Computed values

r²SCAN+D4 gives K4 Li2 Na2 Se1 Te3 in Fmm2 (remark: doubtful: it includes the strain energy of another functional's geometry) an energy of mixing from K2NaLiTe2 and K2NaLiSe2 in the P-4m2 structure of 8.238 meV/atom.